Simulation summary

Q: What does r2SCAN+rVV10 give for SiMe3(NMe2) adsorbed on GaAs(100)-(2×2), ending in As dimers with one H each (coverage 0.78 per nm², intact) (remark: at best metastable, as a reacted form is lower in r2SCAN+rVV10)?
A: The shortest nonbonded N···H distance between adsorbate N and surface H is 1.85 Å and the largest change in Si–N bond distance upon adsorption is 0.016 Å.